First-principles data

| crystal | space group | case | method | remark | result |
|---|---|---|---|---|---|
| Al3AsInN3 | Pm, No. 6 | under 8 GPa | AM05 | - | density of states within about 0.2 eV of the Fermi energy 0.062 states/eV per atom |
| ordered IrGa0.5Al0.5 | P4/mmm, No. 123 | - | revTPSS | - | density of states within about 0.2 eV of the Fermi energy 0.364 states/eV per atom; mean Fermi velocity ⟨vF⟩ 3.594 10⁵ m/s |
| CuIn4Ir | P4/mmm, No. 123 | - | BLYP | - | density of states within about 0.2 eV of the Fermi energy 0.527 states/eV per atom |
| TiP-type AsZr | - | +1.8% shear deformation between [11-20] and [0001] | WC | - | density of states within about 0.2 eV of the Fermi energy 0.322 states/eV per atom |
| TiSTe | R-3m | - | rVV10 | - | density of states within about 0.2 eV of the Fermi energy 0.499 states/eV per atom; polycrystalline shear modulus in the Voigt-Reuss-Hill approximation 17.80 GPa; aggregate Young's modulus Y (VRH) 45.43 GPa; C11 90.83 GPa; C12 26.77 GPa; C13 13.30 GPa |
| CaHfNi2 | P4/mmm | - | GGA-PBEsol | - | density of states within about 0.2 eV of the Fermi energy 0.633 states/eV per atom; mean Fermi velocity ⟨vF⟩ 4.135 10⁵ m/s; polycrystalline shear modulus in the Voigt-Reuss-Hill approximation 41.62 GPa; aggregate Young's modulus Y (VRH) 107.5 GPa; C11 153.4 GPa; C12 66.26 GPa |
| CoTa2 | I4/mcm, No. 140 | -2% biaxial strain parallel to (110) | optB88-vdW | doubtful: the average over energy may be far from the value at the Fermi level itself, and can even change the other way | density of states within about 0.2 eV of the Fermi energy 0.824 states/eV per atom |
| SrCu4Sb2 | R-3m | - | rev-vdW-DF2 | - | density of states within about 0.2 eV of the Fermi energy 0.282 states/eV per atom |
| CGe3Si4 | Amm2, No. 38 | under 3 GPa | GFN1-xTB (tight binding) | - | density of states within about 0.2 eV of the Fermi energy 0.177 states/eV per atom |
| AgMgSc2 | Fm-3m, No. 225 | cell parameters taken from MgY2Ag | r²SCAN | - | density of states within about 0.2 eV of the Fermi energy 1.030 states/eV per atom; mean Fermi velocity ⟨vF⟩ 3.510 10⁵ m/s; Drude ħω_p (rms average over x, y and z) 4.126 eV; direction-averaged ρλ 12.37 10⁻¹⁶ Ω m² |
| AuTa4 | I4/m, No. 87 | - | optB86b-vdW | - | density of states within about 0.2 eV of the Fermi energy 0.864 states/eV per atom |
| Cu2STe2 | C2/m, No. 12 | - | optB86b-vdW | - | density of states within about 0.2 eV of the Fermi energy 0.439 states/eV per atom |
| PRu2SiSr | I4mm, No. 107 | - | revTPSS | - | density of states within about 0.2 eV of the Fermi energy 0.453 states/eV per atom |
| Au3Sr | R-3m, No. 166 | cell parameters taken from SrZn3 | LDA | - | density of states within about 0.2 eV of the Fermi energy 0.252 states/eV per atom; mean Fermi velocity ⟨vF⟩ 7.669 10⁵ m/s |
| C15 ZrCr2 | Fd-3m | - | r²SCAN | - | density of states within about 0.2 eV of the Fermi energy 0.624 states/eV per atom |
| L21 AlNi2Ta | - | - | r²SCAN+SOC | - | density of states within about 0.2 eV of the Fermi energy 0.562 states/eV per atom |